{"formula": "gaseous Sn(SH)", "case": "name: (sulfanyl)tin", "xc": "r²SCAN-D4//ωB97X-D3(BJ)", "remark": "not checked against measurements", "vertical ionization energy [eV]": 7.14, "adiabatic ionization energy [eV]": 7.12, "vertical electron affinity [eV]": 1.09, "adiabatic electron affinity [eV]": 1.24, "anion vertical detachment energy [eV]": 1.29}
{"formula": "gaseous LuMe", "case": "name: methyllutetium", "xc": "CCSD(T)//ωB97X-D3(BJ)", "remark": "not checked against measurements", "vertical ionization energy [eV]": 6.53, "adiabatic ionization energy [eV]": 6.56}
{"formula": "gaseous TaEtCl4", "case": "name: tetrachloro(ethyl)tantalum", "xc": "PBE0-D3(BJ)//ωB97X-D3(BJ)", "remark": "not checked against measurements", "vertical ionization energy [eV]": 10.03, "adiabatic ionization energy [eV]": 8.57, "vertical electron affinity [eV]": 1.83, "adiabatic electron affinity [eV]": 2.06, "anion vertical detachment energy [eV]": 2.36}
{"formula": "gaseous Sn(nBu)Cl2", "case": "name: butyldichlorotin", "xc": "r²SCAN-D4//ωB97X-D3(BJ)", "remark": "not checked against measurements", "vertical ionization energy [eV]": 8.27, "adiabatic ionization energy [eV]": 7.32, "vertical electron affinity [eV]": 2.21, "adiabatic electron affinity [eV]": 2.98, "anion vertical detachment energy [eV]": 3.26}